{"compound": "MgCu₂SiSe₄", "space_group": "Pmn2₁", "system": "Fe_{Mg}, on 1 of 8 sublattice sites", "method": "MS1", "M_tot per cell [μB]": 4, "highest spin moment of any atom [μB]": 3.386}
{"compound": "BaCdOSe", "space_group": "P6₃mc", "system": "In_{Cd}, on 1 of 8 sublattice sites", "method": "LMBJ", "remark": "doubtful: the moment doesn't fit the electron count, so bands are partly filled on this k-mesh", "M_tot per cell [μB]": 0.777, "highest spin moment of any atom [μB]": 0.198}
{"compound": "Pb2TiSnO6", "space_group": "R3", "system": "In substituting for Pb (site 2 of 2), 1 in 8", "method": "GGA-PBEsol", "remark": "doubtful: it relaxed to a cell whose proportions differ from the given one's by over 8%", "M_tot per cell [μB]": 0.556, "highest spin moment of any atom [μB]": 0.091}
{"compound": "Mg₃Sc₂SiO₈", "space_group": "Cm", "system": "Bi_{Mg} (site 1 of 3), on 1 of 6 sublattice sites", "method": "GGA-PBEsol", "M_tot per cell [μB]": 1, "highest spin moment of any atom [μB]": 0.104}
{"compound": "Ga4N3P", "space_group": "I-42m", "system": "C substituting for N (site 2 of 2), 8.33% C", "method": "BEEF-vdW", "remark": "doubtful", "M_tot per cell [μB]": 0.333, "highest spin moment of any atom [μB]": 0.106}
{"compound": "ordered W₀.₄Mo₀.₆S₀.₄Se₁.₆", "system": "vanadium substituting for molybdenum (site 3 of 3) in a sheet, on 1 of 6 sublattice sites", "method": "GGA-PBEsol", "remark": "doubtful", "M_tot per cell [μB]": 0.325, "highest spin moment of any atom [μB]": 0.101}
{"compound": "Ca₃Cu₂Zn₂P₄", "space_group": "P-3m1", "system": "Zn_{P}⁰ (4-fold site), 44-atom supercell", "method": "N12-SX", "remark": "doubtful", "M_tot per cell [μB]": 0.498, "highest spin moment of any atom [μB]": 0.027}
{"compound": "RaB₂SnO₆", "space_group": "R-3", "system": "P_{O}, on 1 of 18 sublattice sites", "method": "GGA-PBEsol", "remark": "doubtful: the cell isn't fully relaxed", "M_tot per cell [μB]": 1, "highest spin moment of any atom [μB]": 0.304}
{"compound": "K₂MnHgCl₆", "space_group": "P-1", "system": "I_{Cl} (site 2 of 3), on 1 of 18 sublattice sites", "method": "GGA-PBEsol", "remark": "not the ground state", "M_tot per cell [μB]": 15, "highest spin moment of any atom [μB]": 4.313}
{"compound": "Rb₂MnBr₄", "space_group": "I4/mmm", "system": "S_{Br} (next to 1 Mn), on 1 of 16 sublattice sites", "method": "r2SCAN+rVV10", "M_tot per cell [μB]": 1, "highest spin moment of any atom [μB]": 4.519}
{"compound": "Ni3Sn-type Ni₃In", "system": "Rh_{In}, on 1 of 6 sublattice sites", "method": "BLYP", "remark": "doubtful", "M_tot per cell [μB]": 3.466}
{"compound": "AgC4N3", "space_group": "Ima2", "system": "As substituting for C (site 3 of 3), 1 in 32", "method": "DFT-LDA", "M_tot per cell [μB]": 1, "highest spin moment of any atom [μB]": 0.434}
{"compound": "2H-SiC", "system": "H_{Si}, on 1 of 24 sublattice sites", "method": "MGGAC", "M_tot per cell [μB]": 3.001, "highest spin moment of any atom [μB]": 0.395}
{"compound": "Ba5Bi2O2", "space_group": "P4/mmm", "system": "neutral Ba vacancy (13-fold site), 36-atom cell", "method": "DD-RSH-CAM", "remark": "doubtful", "M_tot per cell [μB]": 2}
{"compound": "CoC₁₄N₂H₁₈O₅", "space_group": "Pm", "system": "Cl_{O} (site 1 of 5), on 1 of 5 sublattice sites", "method": "HLE17", "M_tot per cell [μB]": 1.994, "highest spin moment of any atom [μB]": 2.519}
{"compound": "Al₆C₃N₂", "space_group": "R-3m", "system": "W_{Al} (next to 1 N), on 1 of 24 sublattice sites", "method": "CAM-B3LYP", "remark": "doubtful: the k-mesh, or the interpolation on it, may be too coarse", "M_tot per cell [μB]": 0.000, "highest spin moment of any atom [μB]": 0.000}
{"compound": "Ta₂O₅", "space_group": "Cmmm", "system": "Sn_{Ta}, on 1 of 8 sublattice sites", "method": "revTPSS", "remark": "doubtful", "M_tot per cell [μB]": 0.000, "highest spin moment of any atom [μB]": 0.000}
{"compound": "RbCrSnSe₄", "space_group": "Pm", "system": "Ga_{Sn}, on 1 of 4 sublattice sites", "method": "GGA-PBEsol", "remark": "doubtful: the moment doesn't fit the electron count, so bands are partly filled on this k-mesh", "M_tot per cell [μB]": 10.72, "highest spin moment of any atom [μB]": 2.735}
{"compound": "Te4O9", "space_group": "R-3", "system": "Nb substituting for Te (6-fold site), 1 in 8", "method": "DFT-LDA", "remark": "doubtful", "M_tot per cell [μB]": 0.000, "highest spin moment of any atom [μB]": 0.000}
{"compound": "MgTa2O6", "space_group": "P42/mnm", "system": "H substituting for O (site 2 of 2), 1 in 24", "method": "GGA-PBEsol", "remark": "doubtful", "M_tot per cell [μB]": 0.203, "highest spin moment of any atom [μB]": 0.018}
{"compound": "CaCoF₅", "space_group": "C2/c", "system": "Coᵢ⁰, 28-atom supercell", "method": "SOGGA", "remark": "not the ground state", "M_tot per cell [μB]": 17, "highest spin moment of any atom [μB]": 2.996}
{"compound": "rock-salt CdS", "space_group": "Fm-3m", "system": "Gd substituting for Cd, 1 in 16", "method": "PBEsol+SOC", "remark": "doubtful", "M_tot per cell [μB]": 6.686, "highest spin moment of any atom [μB]": 6.688, "magnitude of the largest atomic orbital magnetic moment [μB]": 0.084}
{"compound": "CsMnO6At", "space_group": "P312", "system": "neutral Li interstitial, 27-atom cell", "method": "SOGGA", "M_tot per cell [μB]": 7.999, "highest spin moment of any atom [μB]": 2.423}
{"compound": "SrTa4O11", "space_group": "P6322", "system": "Fe substituting for Ta (site 2 of 2), 1 in 8", "method": "PBEsol+U", "M_tot per cell [μB]": 3.001, "highest spin moment of any atom [μB]": 3.503}
{"compound": "post-perovskite MgGeO₃", "space_group": "Cmcm", "system": "Ru_{Ge}, on 1 of 6 sublattice sites", "method": "PBEsol+U+SOC", "M_tot per cell [μB]": 1.979, "magnitude of the largest atomic orbital magnetic moment [μB]": 0.117}
{"compound": "Zn4SSe3", "space_group": "P-4m2", "system": "As substituting for Se (site 2 of 2), 1 in 12", "method": "r2SCAN+D3(BJ)-ATM", "remark": "doubtful", "M_tot per cell [μB]": 0.333, "highest spin moment of any atom [μB]": 0.099}
{"compound": "Cs₄NiAs₂", "space_group": "R-3m", "system": "V_{Cs}⁰ (4-fold site), 28-atom supercell", "method": "r²SCAN", "M_tot per cell [μB]": 7.001, "highest spin moment of any atom [μB]": 1.004}
{"compound": "Cs₂Bi₂O₅", "space_group": "P1", "system": "N_{O} (site 5 of 5), 10% N substitution", "method": "GGA-PBEsol", "remark": "doubtful", "M_tot per cell [μB]": 0.109, "highest spin moment of any atom [μB]": 0.042}
{"compound": "NbV2Al", "space_group": "Fm-3m", "system": "Ti substituting for Nb, 1 in 8", "method": "GGA-PBEsol", "remark": "doubtful", "M_tot per cell [μB]": 0.000, "highest spin moment of any atom [μB]": 1.477}
{"compound": "ReCl₂Br₂", "space_group": "Immm", "system": "S_{Cl}, on 1 of 12 sublattice sites", "method": "TASK", "M_tot per cell [μB]": 1.004, "highest spin moment of any atom [μB]": 1.865}
{"compound": "U₂SiGeO₇N", "space_group": "P1", "system": "large pair separation", "method": "PBEsol+U+D3(BJ)", "M_tot per cell [μB]": 6, "highest spin moment of any atom [μB]": 1.565}
{"compound": "H2MnAsO5", "space_group": "C2/c", "system": "neutral Li interstitial, 36-atom cell", "method": "GGA-PBEsol", "remark": "not the ground state", "M_tot per cell [μB]": 17, "highest spin moment of any atom [μB]": 3.731}